{"compound": "YTaSe4", "space_group": "#15", "method": "LDA", "average volume per atom [Å3/atom]": 23.3}
{"compound": "LaTiSi2", "space_group": "Pmn21", "system": "-0.5% biaxial strain in the (001) plane", "method": "PBEsol", "density of electronic states g(E) within roughly 0.2 eV on either side of the Fermi level [states/eV per atom]": 0.657, "strain energy [meV atom⁻¹]": 0.688, "avg. in-plane stress (+ = tension) [GPa]": -1.148}
{"compound": "ordered Hf0.75Zr0.25O2", "space_group": "#115", "system": "+1.2% isotropic strain within the (001) plane", "method": "PBE", "strain energy [meV atom⁻¹]": 5.317, "avg. in-plane stress (+ = tension) [GPa]": 6.496}
{"compound": "In6P5As", "space_group": "#21", "system": "-1.6% isotropic strain within the (001) plane", "method": "PET-MAD-S 1.6 (machine-learned potential)", "lowest Γ-point phonon frequency excluding acoustic modes (imaginary reported as negative) [cm⁻¹]": 59.71}